Within r2SCAN+rVV10, SiMe3(OH) adsorbed on bare Rh(111) (molecular adsorption, coverage 1.01 nm⁻²) is found to have a surface preparation energy (distortion to the adsorption geometry) of 0.03 eV, a deformation energy of the adsorbate of 0.07 eV, an interaction energy between the distorted adsorbate and distorted surface of -1.14 eV and a dispersion component of the adsorption energy from the nonlocal correlation functional of -0.48 eV.

Within PBEsol ΔSCF on r2SCAN+rVV10 geometries, a C atom (in C2H6Al; bonded to 3 H and Al) of reacted AlMe2Cl (split into C2H6Al (on Al and F) and Cl (on Al)) on (0001)-oriented AlN with three-quarters of a monolayer of fluorine atoms, referenced to the topmost aluminum layer (adsorbed at an areal density of 1.00/nm²) (remark: not checked against measurements; the slab has an unscreened polarization field; other products may be lower) is found to have a C 1s photoelectron binding-energy shift ΔEb, taking C bonded to 3 H and Al in gaseous AlCl(CH3)2 as zero of -0.19 eV.